According to r²SCAN, AgGaSn₂ [P4/mmm, tetragonal] has a resistivity times mean free path, ρλ (in the basal plane) of 7.895 10⁻¹⁶ Ω m² and a resistivity times mean free path, ρλ (along c) of 14.06 10⁻¹⁶ Ω m².